Calculated properties

Formula, Symmetry, System, Method, Remark, Energy of formation [eV]
Y4FeZn3, P4/mmm, "neutral Zn-on-Y antisite (8-fold site), 32-atom cell, from the pure elements", PET-OMat-S (machine-learned potential), -, 0.67
platinum lead silicide Pt5PbSi, "P4/mmm, tetragonal", "V_Pt (q = 0) (11-fold site), pure-element reservoirs, 28-atom supercell", r²SCAN, -, 1.09
potassium copper tantalum selenide KCu2TaSe4, "Pm, monoclinic", "Cu_Ta (q = 0), pure-element reservoirs, 32-atom supercell", r²SCAN+SOC, doubtful: it includes the strain energy of another functional's geometry, 4.64
vanadium zinc nitride V2ZnN, "R-3m, rhombohedral", "Vac_Zn (q = 0), pure-element reservoirs, 28-atom supercell", r²SCAN, -, 2.00
hafnium titanium gallium antimonide Hf3Ti7Ga3Sb3, "P-62m, hexagonal", "Ga_Sb (q = 0), pure-element reservoirs, 32-atom supercell", r²SCAN, -, 0.15
TiNb2Ru6Al3, I4/mmm, "neutral Ru vacancy (next to 4 Al and 4 Nb), 24-atom cell, from the pure elements", revTPSS, doubtful: it includes the strain energy of another functional's geometry, 2.49
TaPtS2Se2, P3m1, "neutral Ta vacancy, 24-atom cell, from the pure elements", vdW-DF3-opt2, doubtful: it includes the strain energy of another functional's geometry, 3.32
ordered Cd0.6Hg0.4Se0.4Te0.6, "Cm, monoclinic", "V_Cd (q = 0) (next to 1 Se and 3 Te), pure-element reservoirs, 30-atom supercell", r²SCAN, doubtful, 2.81
intermetallic RuPtNi2Al2, "P4mm, tetragonal", "V_Ru (q = 0), pure-element reservoirs, 24-atom supercell", LDA, doubtful: it includes the strain energy of another functional's geometry, 1.40
Mg4La2PtCu, Amm2, "neutral La-on-Mg antisite (next to 2 Cu, 5 La, 4 Mg and 1 Pt), 32-atom cell, from the pure elements", PET-MAD-S 1.6 (machine-learned potential), -, 0.75
intermetallic TaRu2RhAl2, "P4mm, tetragonal", "Rh_Ru (q = 0) (site 2 of 4), pure-element reservoirs, 48-atom supercell", r²SCAN+SOC, doubtful: it includes the strain energy of another functional's geometry, -0.31
lanthanum manganese iridium phosphide La2MnIr3P4, "P-4m2, tetragonal", "V_P (q = 0) (site 1 of 3), pure-element reservoirs, 30-atom supercell", r²SCAN, "doubtful: the cells may be in different spin or electronic states, so their differences needn't come from the stated change", -0.19
ordered Mg0.5Cd0.5S, "P-4m2, tetragonal", "V_S (q = 0), pure-element reservoirs, 32-atom supercell", r²SCAN, -, 3.57
Sc4CoPd2Zn, R-3m, "neutral Sc vacancy (next to 1 Co, 4 Pd, 6 Sc and 3 Zn), 32-atom cell, from the pure elements", r²SCAN, -, 2.18
barium scandium iridium oxide BaScIrO6, "P312, trigonal", "Ir_i (q = 0), pure-element reservoirs, 27-atom supercell", MACE-MPA-0 (machine-learned potential), -, -0.53
Cr3Se4, P-1, "neutral Se vacancy (4-fold site), 28-atom cell, Cr-rich", AM05, doubtful: it includes the strain energy of another functional's geometry, 1.85
Ti2NiZn5, I4/mmm, "neutral Ni-on-Ti antisite, 32-atom cell, from the pure elements", r²SCAN, -, 0.09
Na3TeH, "Pm-3m, cubic", "V_H (q = 0), pure-element reservoirs, 40-atom supercell", GGA-PBEsol, -, 1.14
GeSi4C2, Cm, "neutral Ge interstitial, 42-atom cell, from the pure elements", GGA-PBEsol, doubtful: the cell isn't fully relaxed, 1.43
LaH2Cl, -, "V_H (q = 0) (6-fold site) in a sheet, pure-element reservoirs, 72-atom supercell", vdW-DF2, doubtful: it includes the strain energy of another functional's geometry, 1.18
ordered Sn0.4Ge0.6Se0.2Te0.8, "Cm, monoclinic", "V_Te (q = 0) (site 2 of 4), pure-element reservoirs, 30-atom supercell", rev-vdW-DF2, doubtful: it includes the strain energy of another functional's geometry, 2.28
intermetallic BaPt2Zn2, "I4/mmm, tetragonal", "H_i (q = 0), pure-element reservoirs, 25-atom supercell", r²SCAN, -, -0.27
Ba3As2P, "P-62m, hexagonal", "V_Ba (q = 0) (site 1 of 2), pure-element reservoirs, 36-atom supercell", HSE, doubtful: it includes the strain energy of another functional's geometry, 4.12
BiSn2SbSe5, "Cm, monoclinic", "V_Se (q = 0) (site 4 of 5), pure-element reservoirs, 36-atom supercell", AM05, doubtful: it includes the strain energy of another functional's geometry, 1.76